First-principles data

Fe3Ir8 in C2/m, 193Ir Mössbauer spectrum / r2SCAN / ⟨δ⟩ relative to Ir metal 0.37 mm/s
Y$_{6}$RhIr$_{5}$ in Cmmm, orthorhombic, 193Ir Mössbauer spectrum / r2SCAN / ⟨δ⟩ relative to Ir metal 1.43 mm/s
Ti$_{2}$Ir$_{3}$Zn$_{2}$ in C2/m, monoclinic, 193Ir Mössbauer spectrum / r2SCAN / ⟨δ⟩ relative to Ir metal 0.51 mm/s
Mg$_{2}$Ir$_{3}$PtGe$_{4}$ in P$\bar{4}$m2, tetragonal, 193Ir Mössbauer spectrum / r2SCAN / ⟨δ⟩ relative to Ir metal 0.30 mm/s
TiV$_{4}$Ir$_{5}$ in Pmma, orthorhombic, 193Ir Mössbauer spectrum / r2SCAN / ⟨δ⟩ relative to Ir metal 1.27 mm/s
CeIrIn in P-62m, 193Ir Mössbauer spectrum / r2SCAN / ⟨δ⟩ relative to Ir metal 1.33 mm/s
Nb$_{5}$Ir$_{4}$Au in P4/mmm, tetragonal, 193Ir Mössbauer spectrum / r2SCAN / ⟨δ⟩ relative to Ir metal 1.11 mm/s
Ir4Cu2B3 in Amm2, 193Ir Mössbauer spectrum / r2SCAN / ⟨δ⟩ relative to Ir metal -0.49 mm/s